Simulation summary

Formula  Symmetry  System  Functional  Remark  Formation enthalpy [eV]
In$_{2}$Ga$_{2}$P$_{3}$As  Pm, No. 6  neutral P vacancy (site 6 of 6), 32-atom simulation cell, with respect to the elemental phases  HSE  doubtful: it includes the strain energy of another functional's geometry  2.67
barium molybdenum telluride BaMo$_{6}$Te$_{6}$  P$\bar{6}$, No. 174  neutral Te vacancy (site 1 of 2), 26-atom simulation cell, with respect to the elemental phases  optB88-vdW  doubtful: it includes the strain energy of another functional's geometry  2.50
Pd3AuTe8  C2/m  neutral antisite Te on the Pd sublattice (site 1 of 2), 36-atom cell, from the pure elements  GGA-PBEsol  -  1.55
Ge$_{5}$Si$_{2}$C  Cmm2, No. 35  neutral interstitial Cu, 32-atom simulation cell, with respect to the elemental phases  rMS-RPBEl  doubtful: it includes the strain energy of another functional's geometry  1.14
CrIr$_{3}$ intermetallic  P6$_{3}$/mmc, No. 194  neutral Cr vacancy, Ir-rich environment, 24 atoms per supercell  r2SCAN-L  doubtful: it includes the strain energy of another functional's geometry  1.43
TaW$_{2}$S$_{4}$Se$_{2}$  Cm, No. 8  neutral Se vacancy (next to 1 Ta and 2 W), 27-atom simulation cell, with respect to the elemental phases  rVV10  -  2.68
cesium sodium phosphide CsNa$_{2}$P  Pmmn, No. 59  neutral interstitial H, 32-atom simulation cell, with respect to the elemental phases  GGA-PBEsol  -  0.27
Sr$_{2}$MgAu$_{3}$Al$_{4}$ intermetallic  P$\bar{4}$m2, No. 115  neutral Au-on-Al antisite defect (site 2 of 3), 30-atom simulation cell, with respect to the elemental phases  mBEEF  doubtful: it includes the strain energy of another functional's geometry  0.51
orthorhombic YPdAl  -  neutral interstitial N, 24-atom simulation cell, with respect to the elemental phases  PET-OMAD-S (machine-learned potential)  -  -0.89
cubic Laves phase Mg$_{2}$Th  -  neutral Mg-on-Th antisite defect, Mg-rich environment, 24 atoms per supercell  HSE  doubtful: it includes the strain energy of another functional's geometry  0.10
MoPd$_{12}$Sn$_{3}$ intermetallic  P4/mmm, No. 123  neutral Sn vacancy (site 1 of 2), 32-atom simulation cell, with respect to the elemental phases  GGA-PBEsol  -  3.34
Ta4NbWP6  Imm2  neutral P-site vacancy (next to 2 Nb, 3 Ta and 1 W), 36-atom cell, from the pure elements  HSE  doubtful: it includes the strain energy of another functional's geometry  4.76
titanium tantalum nitride Ti$_{5}$TaN$_{6}$  C2/m, No. 12  neutral Ti vacancy (site 2 of 3), 36-atom simulation cell, with respect to the elemental phases  r²SCAN  -  2.51
Ta3Nb2TiC6  P1  neutral Ta vacancy (site 2 of 3), 24-atom cell, from the pure elements  SevenNet-l3i5 (machine-learned potential)  -  4.66
Ti$_{8}$C$_{4}$NO$_{3}$  R$\bar{3}$m, No. 166  neutral N-on-C antisite defect (site 2 of 2), 32-atom simulation cell, with respect to the elemental phases  r²SCAN  -  -1.59
Sr5Au2Ga  Fmmm  neutral Ga vacancy, 32-atom cell, from the pure elements  r²SCAN  -  1.37
Nb$_{14}$RuPt intermetallic  Cmmm, No. 65  neutral Nb vacancy (site 6 of 6), 32-atom simulation cell, with respect to the elemental phases  PET-MAD-S 1.6 (machine-learned potential)  -  2.62
Al7As2Sb5  Cm  neutral Al vacancy (site 7 of 7), 42-atom cell, from the pure elements  r²SCAN  -  2.92
Hg2ZnSeTe2  P3m1  neutral Hg vacancy (next to 1 Se and 3 Te), 24-atom cell, from the pure elements  GGA-PBEsol  doubtful  1.06
lanthanum tin bromide La$_{5}$Sn$_{3}$Br  P6$_{3}$/mcm, No. 193  neutral Br vacancy, 36-atom simulation cell, with respect to the elemental phases  r2SCAN+SOC  doubtful: it includes the strain energy of another functional's geometry  3.69
Ca2PdZn3Al4  P-4m2  neutral Ca vacancy, 30-atom cell, from the pure elements  r²SCAN  doubtful  3.28
ordered In$_{0.4}$Al$_{0.6}$Sb  I$\bar{4}$m2, No. 119  neutral Al vacancy (site 2 of 2), 30-atom simulation cell, with respect to the elemental phases  GGA-PBEsol  -  2.35
ordered InCl$_{0.25}$I$_{0.75}$  Cmmm, No. 65  neutral I-on-Cl antisite defect, 32-atom simulation cell, with respect to the elemental phases  HSE  doubtful: it includes the strain energy of another functional's geometry  0.46
tantalum tungsten nitride Ta$_{2}$WN$_{3}$  P3, No. 143  neutral N vacancy, 36-atom simulation cell, with respect to the elemental phases  r2SCAN+SOC  doubtful: it includes the strain energy of another functional's geometry  1.58